Computed values

| Crystal | Space group | Functional | Result |
|---|---|---|---|
| In3YCl6 | P2_1/c, no. 14 | r²SCAN+rVV10 | crystallographic density D_x 3.60 g/cm3; energy above the convex hull of competing phases 35 meV per atom; E_coh 3.68 eV/atom |
| trirutile Ta2CoO6 | - | r²SCAN+U | crystallographic density D_x 8.31 g/cm3; energy above the convex hull of competing phases -42 meV per atom |
| TiZr2B6 | P6/mmm, no. 191 | r2SCAN | crystallographic density D_x 5.62 g/cm3; energy above the convex hull of competing phases 17 meV per atom; E_coh 6.98 eV/atom; Fermi-level density of states 0.11 per eV per atom |
| LaSbOSe2 | P-42m, no. 111 | r2SCAN | crystallographic density D_x 5.78 g/cm3; E_coh 4.74 eV/atom |